| Formula | Symmetry | Method | Separation of the two highest valence bands in the VBM spin channel [eV] |
|---|---|---|---|
| Rb2UTe2Se | C2/m | r²SCAN+rVV10 | 0.03 |